Computed values

When hydrogen-assisted abstraction MoO2Cl2* + H* → MoO2Cl* + HCl* on Mo(110) precovered with 5.3 H per nm² (simulation cell of 1.12 nm² in the surface plane) is calculated with harmonic transition-state theory on RPBE//rev-vdW-DF2 (remark: it may split as it lands; only an estimate, as no saddle converged; may be too fast, as any rise to the separated fragments isn't counted), the log10(kf/s⁻¹) at 200 °C, per site at unit coverages is -14.3, the log10(kf/s⁻¹) at 300 °C, per site at unit coverages is -9.1 and the log10(kf/s⁻¹) at 400 °C, per site at unit coverages is -5.5.
When B substituting for Se in free-standing monolayer 2H-MoSe2 is calculated with r2SCAN+rVV10 + SOC (remark: such values missed their lab check), the ε(0/+1) − Ev is -0.28 eV, the Ec − ε(0/+1) is 1.74 eV, the CTL (+1/0) w.r.t. vacuum is -5.76 eV, the ε(-1/0) − Ev is 0.55 eV, the Ec − ε(-1/0) is 0.92 eV and the CTL (0/-1) w.r.t. vacuum is -4.93 eV.
We ran r2SCAN+rVV10 on the reaction HBr(g) → HBr(surface, split or whole) on HBr-covered InP(110) (4.1 HBr/nm², initially bare) (lateral cell area of 1.47 nm²) (remark: this method missed its lab check on metals) and found that its coverage-averaged reaction energy, 0 → this coverage is -1.94 eV and its average ΔE of reaction over the coverage range from 2.0 per nm² to the present coverage is -2.01 eV.
When a substitutional Tl atom in Si (global-minimum configuration found for each charge state) is calculated with HSE06, the one third of the trace of the isotropic elastic dipole tensor, Tr(P)/3, in the -1 charge state with the Fermi energy at the valence-band edge (positive if the defect expands the lattice) is 7.4 eV.
When Mo/Si-terminated tetragonal MoSi2(110) with one Si atom 4.5 Å below the surface replaced by Br is calculated with r2SCAN+rVV10 on rescaled rev-vdW-DF2 geometries (remark: the same calculation in rev-vdW-DF2 missed its lab check on pure metals), the ΔE for host + HBr(g) → host with Br replacing one Si + ½ H2(g) + Si(s) is 4.45 eV.
We ran RPBE//rev-vdW-DF2 on Ti(CH3C(CH2)CH3)F3 adsorbed on Al-terminated γ-TiAl(110) (remark: the same calculation in rev-vdW-DF2 missed its lab check) and found that its reaction energy to form it from solid titanium and gaseous CH4, HF and H2 is -1.55 eV.
When the splitting of Ga(OH)2(H2O)-NHGa(OH)2(H2O) (model cluster for GaN) at its Ga–N bond by the HF2⁻ anion together with the NH4⁺ cation in aqueous medium (3 more waters included explicitly, 1 mol dm⁻³ etchant with its components already associated, metal first takes up the new ligand) is calculated with ωB97M-V/C-PCM//B3LYP-D4 (remark: this method missed its lab check; includes the metal's uptake of water; the metal may hold too few waters; forms with a further bridge, which can be much lower, were left out), the G(reactant complex) − G(separated reactants) at 25 °C is -4.0 kJ/mol, the ΔG of TS1 for Ga-F bond formation at 25 °C with respect to the separate reactants is 22.5 kJ/mol, the Gibbs energy change at 25 °C from the separated reactants to the first intermediate (bond uncleaved, metal bearing a new group other than water) is -25.2 kJ/mol, the Gibbs free energy of TS2 (Ga–F bond formation) relative to the separated reactants at 25 °C is -2.4 kJ/mol, the Gibbs free energy of the second intermediate (bond intact, new non-water ligand on the metal) relative to the separated reactants at 25 °C is -48.8 kJ/mol and the ΔG(TS3, Ga–N cleavage) vs. separated reactants at 25 °C is -2.0 kJ/mol.
When C on F's site in alpha-AlF3 (space group R-3c) is calculated with r2SCAN with HSE06 band edges (remark: such peaks were too low in GaN), the luminescence peak if a centre of charge +1 captures an electron radiatively is 3.15 eV.
We ran HSE06 on Cu on B's site in free-standing monolayer h-BN and found that its upper limit of the stable charge-state range is 0.00 e and its most negative thermodynamically stable charge is -1 e.
When an O atom (of a hydroxyl; neighbours Zn at 1.99 Å (which has 4 O), In at 2.28 Å (6 O), In at 2.38 Å (4 O); H at 0.975 Å; 0.97 Å from the defect) at interstitial H (charge -1; as a hydroxyl; nearest metals Zn at 2.4 Å, In at 2.6 Å, In at 2.8 Å, In at 2.9 Å and In at 3.1 Å) in amorphous In-Ga-Zn oxide (In:Ga:Zn = 5:1:6) is calculated with HSE06 ΔSCF on r2SCAN geometries (remark: a learned potential made the glass; metals trap two of the electrons, and in HSE06 such forms are almost never as stable as charge +1; includes a lasting rearrangement of the glass; without the cell's charged background, about 0.2 eV higher per unit of positive charge), the core-electron binding energy shift ΔCEBE of O 1s from the O mean in the defect-free film is 1.51 eV.
We ran PBE0-D4//rev-vdW-DF2 on solid Ce(C5HMe4)3 (C5HMe4 has SMILES Cc1c(C)c(C)[cH-]c1C) (R-3 molecular crystal with 2 formula units in the primitive unit cell) (remark: the same calculation in rev-vdW-DF2 missed its lab check on differences between like compounds; melting and decomposition are ignored; this method overstates metal-organics' vapor pressures, on average over tenfold) and found that its log10 of the vapor pressure in Pa at 25 °C is -4.0, its log10 of the vapor pressure in Pa at 200 °C is 3.9, its log10 of the vapor pressure in Pa at 250 °C is 5.1, its log10 of the vapor pressure in Pa at 300 °C is 6.1 and its T_sub at a vapor pressure of 1 Torr is 419 K.
When an unsupported 0.71-nm-thick nanosheet with (0001) faces, made of WC (space group P-6m2) (5 atomic layers thick, W-terminated top and bottom, current in the [1-100] direction at 300 K) is calculated with r2SCAN (remark: not checked against measurements), the ballistic conductance per unit width is 4.70 G₀/nm, the ballistic conductance normalised to cross-sectional area is 0.513 ×10¹⁵ S/m², the (G_bal/A)/(G_bal/A)_bulk is 1.94 and the σ/σ_bulk in the constant relaxation time approximation with τ = τ_bulk is 1.75.
When the reaction COOH* → COH* + O* on Ni(111) is calculated with rev-vdW-DF2 (remark: not checked against measurements), the energy change of the surface reaction, each species adsorbed on its own is -0.28 eV.
When O interstitial in amorphous In-Ga-Zn-O (In:Ga:Zn = 4:1:1) (at a site where it rests at charge 0 as a peroxide ion, with O bonded to Zn at 2.08 Å, In at 2.16 Å, and O bonded to In at 2.18 Å, In at 2.31 Å, Zn at 2.36 Å, Fermi level at the conduction band minimum, against ½O2) is calculated with HSE06 (relaxed in HSE06) (remark: a learned potential made the glass; not checked against measurements, and a related check on crystals missed; one site in one model), the formation energy in charge state 0 is 0.63 eV, the formation energy in charge state -1 is 0.55 eV and the formation energy in charge state -2 is -0.40 eV.
When tetragonal (P42/nmc) HfO2 (clamped to the polar phase's (001) plane at -1% biaxial strain, in its own lowest orientation) is calculated with PBEsol (remark: the same calculation in r2SCAN+rVV10 missed its lab check), the mean static dielectric constant at fixed strain is 66.1, the static εzz at fixed strain, z along the film normal and the fourfold axis normal to z is 99.2, the minimum principal static dielectric constant (clamped, constant strain) is 17.8, the intermediate principal value of the clamped static dielectric tensor is 81.4 and the largest principal static dielectric constant at fixed strain is 99.2.
When a vacancy of O in alpha-Al2O3 (space group R-3c) (charge +1, spin 1/2, about C2 symmetry, nucleus: O with 4 Al at 1.87 to 1.96 Å, 3.25 Å from the atom with the most spin, mean of 2 alike) is calculated with PBEsol on HSE06 geometries, the ¹⁷O Fermi contact term is -22.9 MHz, the uniaxial hyperfine constant b of the oxygen-17 nucleus (A∥ = a + 2b) is -4.54 MHz, the eQV_zz/h at the ¹⁷O nucleus is 2.51 MHz and the spin-up minus spin-down electron count in the atom's Voronoi cell is 0.039 electrons.
We ran r2SCAN+rVV10 on the reaction O-Hf(NEtMe)3* + H2S → O-Hf(NEtMe)2(SH)* + HNEtMe (co-reactant's ligand exchange; following O-H* + Hf(NEtMe)4 → O-Hf(NEtMe)3* + HNEtMe; the grafted Hf is bonded to one O and one OH of the surface) on SiO2(101) surface (α-cristobalite) bearing 4.9 OH/nm² as single silanols (1.63 nm² slab cell) (remark: the saddle may be that of another motion) and found that its ΔZPE‡ (transition state minus adsorbed state) is 0.05 eV and its ΔZPE of the transition state relative to the separated reactants is 0.13 eV.
We ran r2SCAN on an interstitial O2 molecule in amorphous In-Ga oxide (In:Ga = 3:1) (charge -1, as a superoxide ion, with O bonded to In at 2.33 Å, In at 2.47 Å, and O bonded to In at 2.24 Å) (remark: a learned potential made the glass) and found that its O–O bond length is 1.313 Å, its wavenumber of the highest harmonic normal mode of the defect in a frozen host is 1216 1/cm and its average net Bader charge on that O is -0.40 e.
We ran HSE06 on r2SCAN geometries on an In atom (neighbours O at 2.13, 2.16, 2.17 and 2.37 Å; nearest metal Ga at 3.19 Å; 2.07 Å from the defect) with the most spin in its sphere at an O vacancy (charge +1; the missing O was bonded to 1 In and 2 Ga; nearest metals In at 2.1 Å, Ga at 2.1 Å, Ga at 2.8 Å, Ga at 3.2 Å and Ga at 3.3 Å) in amorphous In-Ga-Zn oxide (In:Ga:Zn = 1:3:2) (remark: not checked against measurements; a learned potential made the glass; it may ionize in a larger cell; this method's Ga and In couplings were 30 to 70% too small in two measured radicals; the isotropic part lacks core polarization; this form is never the stable one in HSE06) and found that its isotropic hyperfine interaction with the indium-115 nucleus is 5333 MHz, its principal hyperfine parameter Aii of ¹¹⁵In (smallest in magnitude) is 5279 MHz, its ¹¹⁵In HFCC (intermediate-magnitude principal component) is 5284 MHz and its A_max(¹¹⁵In) (hyperfine principal value of largest magnitude) is 5437 MHz.
We ran a collision-limit estimate on ωB97M-V//PBE0-D3(BJ) on the gas-phase reaction Ta(NMe2)3 → Ta(NMe2)2 + NMe2 (remark: not checked against measurements) and found that its upper-limit estimate of log10(k∞ / s⁻¹) at T = 200 °C is -19.5, its upper-limit estimate of log10(k∞ / s⁻¹) at T = 300 °C is -12.6 and its upper-limit estimate of log10(k∞ / s⁻¹) at T = 400 °C is -7.9.
When dissociative electron attachment to gas-phase SeOF2 yielding SeOF⁻ + F is calculated with r2SCAN-D4//ωB97X-D3(BJ) (remark: not checked against measurements), the 0 K thermochemical limit for the reaction is 2.12 eV.
When bis(ethylcyclopentadienyl)ruthenium adsorbed on a full inhibitor layer of acetic acid (bound by AcOH + OH* → C2H3O2* + H2O; 5.6 per nm²), less one molecule per cell, on Cu2O(100) with 5.6×10¹⁴ cm⁻² bridging OH (copper native oxide model) (lateral cell area: 1.43 nm²) is calculated with rev-vdW-DF2//r2SCAN+rVV10 (remark: not checked against measurements), the adsorption energy for molecular (undissociated) adsorption, negative if favorable is -0.60 eV.
We ran rev-vdW-DF2 on RuBr3 (space group P63/mcm) (remark: not checked against measurements; has imaginary modes; open d shells are described poorly without a U) and found that its enthalpy of formation at 298 K from solid Ru and Br2 gas at 1 bar (harmonic approximation) is -0.513 eV per atom.
When an O atom (bonded to 4 In; 3.07 Å from the defect) at an O vacancy (charge +2; the missing O was bonded to 2 In and 1 Zn; nearest metals In at 1.9 Å, Zn at 2.0 Å, In at 2.2 Å, In at 3.0 Å and In at 3.2 Å) in a-InZnO (In:Zn = 5:1) is calculated with r2SCAN (remark: such values missed their lab check; a learned potential made the glass; the structure isn't a minimum in HSE06), the ¹⁷O quadrupole coupling C_Q (eQV_zz/h) is 3.07 MHz and the electric field gradient asymmetry parameter is 0.49.